PBEsol run on Mg₂BeHgZn₂Te₆ [C2], under +6.75% shear between [100] and [010] (remark: doubtful) finished: mean electronic relative permittivity = 8.408, long-wavelength refractive index (mean over directions) = 2.900
PBEsol run on CsGaH2 [Cmcm] (remark: doubtful) finished: mean electronic relative permittivity = 6.920, long-wavelength refractive index (mean over directions) = 2.631